Simulation summary

According to rev-vdW-DF2, zinc blende boron monophosphide has a ΔE(P63mc − this structure) of 0.013 eV per atom.